Computed values

interstitial O in amorphous InGaZnO4, at a site where it rests at charge 0 as a peroxide ion, with O bonded to In at 2.15 Å, Ga at 2.20 Å, In at 2.30 Å, and O bonded to Ga at 1.95 Å, Zn at 2.13 Å, Fermi level at the conduction band minimum, against ½O2 by DD-PBE0 (remark: a learned potential made the glass; not checked against measurements, and a related check on crystals missed; a single hole may be bound too weakly; one site in one model; includes a lasting rearrangement of the glass) => formation energy in charge state -1 0.59 eV
N on O's site in amorphous In-Ga-Zn oxide (In:Ga:Zn = 3:1:1), at an O site originally bonded to In at 2.09 Å, In at 2.12 Å, In at 2.15 Å by DFT-HSE06 (remark: a learned potential made the glass; not checked against measurements, and a related check on crystals missed; one site in one model) => energy of reaction of ½N<sub>2</sub> with the oxygen vacancy of charge +2 to give a filled site of charge -1 (Fermi level at the bottom of the conduction band, negative if energetically favourable) 1.93 eV
CH<sub>3</sub>N* on TiSi<sub>2</sub>(131) (C54 phase, Si/Ti termination, cell with a < b < c) by optB88-vdW//rev-vdW-DF2 (remark: the same calculation in rev-vdW-DF2 missed its lab check) => formation energy (gas-phase references: CH<sub>4</sub>, NH<sub>3</sub>, H<sub>2</sub>) -0.51 eV
4H-silicon carbide (P6<sub>3</sub>mc), (Si<sub>C</sub>–O<sub>i</sub>) defect complex, 4H polytype, charge 0, C1 symmetry, atom: the defect's Si, with 1 O and 3 Si as neighbours by DFT-r2SCAN (remark: the structure changed as it relaxed) => single-atom spring constant k<sub>max</sub> along the stiffest direction with all other atoms clamped 44.5 eV/Å², middle eigenvalue of the on-site force-constant matrix with all other atoms held fixed 29.9 eV/Å², smallest eigenvalue of the on-site force-constant matrix with all other atoms held fixed 24.5 eV/Å²
CH<sub>2</sub>CH(ads) → CH<sub>2</sub>C(ads) + H(ads) on Si-terminated Mo<sub>5</sub>Si<sub>3</sub>(110) by rev-vdW-DF2 (remark: this method missed its lab check; the barrier may be too low, as DFT didn't follow the whole path) => energy barrier for the surface reaction from the adsorbed initial state 0.75 eV
MeOH adsorbed on bare θ-TaN(0001), ending in Ta, coverage 1.12 per nm², intact by RPBE (remark: the surface is metastable, as it has a lower form; at best metastable, as a reacted form is lower in r2SCAN+rVV10) => shortest interfacial O-Ta bond, adsorbate O to substrate Ta 2.29 Å
a-TiO<sub>2</sub> with an OH site density of 4.1 sites/nm², reaction O-H* + HfCl4 → O-HfCl3* + HCl at a full inhibitor layer of 3-hexyne (bound by hexyne + H* → C6H11*; 2.7 per nm²), less one molecule per cell,, 1.46 nm² cell, gas at 10 Pa by transition-state theory on optB88-vdW//r2SCAN+rVV10 (remark: not checked against measurements; an unconfirmed saddle; one patch of a glass that a learned potential made; with estimated vibrations) => Arrhenius activation energy of the surface reaction starting from the adsorbed state at 250 °C 0.84 eV, decadic logarithm of the rate coefficient in s⁻¹ for reaction out of the adsorbed state at 250 °C 5.0, log10 of the reaction probability at 250 °C 0.0
rutile TiO2 with 2 Al for Ti and 1 O vacancy in 8 formula units, lowest arrangement found, (110) film at +2% biaxial strain, space group Cm, the ideal rutile cell's axes a ≤ b, single domain at 0 K and fixed strain by DFT-PBEsol (remark: the same calculation in r2SCAN+rVV10 missed its lab check; the cell is polar, so this may be a frozen ferroelectric's response; undoped rutile TiO2 comes out much too soft) => min. principal dielectric constant (static) 34.3, intermediate principal value of the static permittivity tensor 49.7, static dielectric constant κ along the highest-permittivity principal axis 66.5